DFT results

Q: What does r2SCAN give for Ca2TaN3 in C2/m?
A: The mean distance from the Ca site to its 6 nearest neighbours is 2.456 Å.